At the r2SCAN meta-GGA level, the orthorhombic Fe2Co3NiGaSi (010) surface in No. 31 shows an adsorption energy of whole H2O in r2SCAN of -0.51 eV.
According to r2SCAN meta-GGA, the tetragonal Ta4MoC5 (310) surface in No. 87 has an adsorption energy of whole H2O in r2SCAN of -0.65 eV.
According to r2SCAN meta-GGA, the rhombohedral LaBi26MnSe18S3 (0001) surface in No. 146 has an adsorption energy of whole H2O in r2SCAN of -0.63 eV.
According to r2SCAN meta-GGA, the rhombohedral NiPt (01-12) surface in No. 166 has an adsorption energy of whole H2O in r2SCAN of -0.56 eV.
According to r2SCAN meta-GGA, the (101) surface of Ni4OsPt10Zn in P4/mmm has an adsorption energy of whole H2O in r2SCAN of -0.67 eV.
At the r2SCAN meta-GGA level, the triclinic Y6Mg3O2N2Se6F2 (1-22) surface in No. 2 shows an adsorption energy of whole H2O in r2SCAN of -0.95 eV.
According to r2SCAN meta-GGA, the monoclinic Ta6Nb5V3B8C8 (100) surface in No. 8 has an adsorption energy of whole H2O in r2SCAN of -0.60 eV.
At the r2SCAN meta-GGA level, the fluorite-type cobalt disilicide (111) surface shows an adsorption energy of whole H2O in r2SCAN of -0.30 eV.
At the r2SCAN meta-GGA level, the rhombohedral CaBi12BeTe21 (0001) surface in No. 146 shows an adsorption energy of whole H2O in r2SCAN of -0.46 eV.
According to r2SCAN meta-GGA, the (001) surface of Ni3Sn2 in Pnma has an adsorption energy of whole H2O in r2SCAN of -0.23 eV.
At the r2SCAN meta-GGA level, the (01-12) surface of LaAgO2 in R-3m shows an adsorption energy of whole H2O in r2SCAN of -0.70 eV.
According to r2SCAN meta-GGA, the orthorhombic titanium(III) bromide (111) surface in No. 70 has an adsorption energy of whole H2O in r2SCAN of -0.89 eV.
According to r2SCAN meta-GGA, the orthorhombic Rh3Pt2Ga2 (112) surface in No. 72 has an adsorption energy of whole H2O in r2SCAN of -0.69 eV.
According to r2SCAN meta-GGA, the orthorhombic Ta9Nb3In5C8 (010) surface in No. 25 has an adsorption energy of whole H2O in r2SCAN of -0.29 eV.
According to r2SCAN meta-GGA, the (101) surface of Co2GeSi in P21 has an adsorption energy of whole H2O in r2SCAN of -0.27 eV.
According to r2SCAN meta-GGA, the orthorhombic Co3Pt4Si (010) surface in No. 65 has an adsorption energy of whole H2O in r2SCAN of -0.41 eV.